First-principles data

We ran r²SCAN on tetragonal YNiAl5 (P4/mmm) and found that its basal-plane ρ_e-ph at 300 K is 8.832 uOhm cm, its phonon-limited resistivity along the c axis at 300 K is 23.68 uOhm cm, its electron-phonon coupling strength λ is 0.261 and its electron mean free path at 300 K is 14.78 nm.
When W2RuAl3 (P63/mmc) is calculated with GGA-PBEsol, the average DOS within approximately ±0.4 eV of the Fermi level is 0.483 states/eV per atom, the shear modulus (VRH average) is 123.6 GPa, the Young's modulus E in the Hill approximation is 310.6 GPa, the C11 is 362.8 GPa, the C12 is 115.2 GPa and the C13 is 137.5 GPa.
We ran GFN1-xTB (tight binding) on tetragonal Ga3AlN4 (I-42m) ((001) biaxial strain, ε = +1.2%) and found that its mean atomic volume is 12.9 Å^3/atom.
When orthorhombic YLu2TaO7 (Cmcm) is calculated with r2SCAN+D3(BJ) (remark: doubtful), the conduction-band effective mass is 1.19 m0.
We ran r²SCAN on tetragonal Hf2NbSi (P4/mmm) and found that its electrical resistivity at 300 K is 35.6 uOhm cm.
We ran MACE-MPA-0 (machine-learned potential) on tetragonal AgLaCuGa2 (I-4m2) and found that its lowest optical phonon frequency at Γ (imaginary shown as negative) is 45.36 cm-1.
When cubic BaCaGe2O6 (Fm-3m) is calculated with GGA-PBEsol, the bulk elastic modulus is 175 GPa.
When rhombohedral Sc2Co3Ga (R-3m) (+1% strain along the [1-100] axis, no transverse cell relaxation) is calculated with r²SCAN, the average DOS within approximately ±0.2 eV of the Fermi level is 1.136 states/eV per atom, the elastic strain energy is 1.094 meV/atom and the stress along the uniaxial loading direction (positive for tension) is 2.456 GPa.
When rhombohedral Hg4Se3Te (R3m) ((11-20) biaxial strain, ε = -1.2%) is calculated with HSE, the mean atomic volume is 30.5 Å^3/atom.
When rhombohedral CdInPSe (R3m) (at the lattice parameters of CdInPS) is calculated with evGW0@r2SCAN, the computed energy band gap is 1.61 eV.
When monoclinic KZnSO4F (C2/c) is calculated with HSE, the mean distance between the potassium site and the 5 closest atoms is 2.665 angstrom.
We ran GFN1-xTB (tight binding) on trigonal Ga2AlP2As (P3m1) and found that its lowest optical phonon frequency at Γ (imaginary shown as negative) is 56.71 cm-1.